Compound  System  Functional  Remark  Electron-impact ionisation rate coefficient for Maxwellian electrons at kT = 2 eV [m³/s]  Electron-impact ionisation rate coefficient for Maxwellian electrons at kT = 3 eV [m³/s]  Electron-impact ionisation rate coefficient for Maxwellian electrons at kT = 5 eV [m³/s]  Electron-impact ionisation rate coefficient for Maxwellian electrons at kT = 10 eV [m³/s]
gaseous Si(tBu)F3  name: (tert-butyl)trifluorosilane  binary-encounter-Bethe (BEB) theory on Hartree-Fock orbitals with an ωB97M-V threshold  not checked against measurements  1.1e-16  1.3e-15  1.1e-14  7.6e-14
gaseous TeCl(OEt)  name: chloro(ethoxo)tellurium  binary-encounter-Bethe (BEB) theory on Hartree-Fock orbitals with an ωB97M-V threshold  not checked against measurements  5.5e-16  3.7e-15  2.1e-14  1e-13
gaseous PbBr  name: lead monobromide  binary-encounter-Bethe (BEB) theory on Hartree-Fock orbitals with an ωB97M-V threshold  not checked against measurements; too low, as an outer core shell is left out  9e-16  5e-15  2.3e-14  9e-14
gaseous GaF2Br  name: bromodifluorogallium  binary-encounter-Bethe (BEB) theory on Hartree-Fock orbitals with an ωB97M-V threshold  not checked against measurements  8.2e-17  8.9e-16  7.2e-15  4.4e-14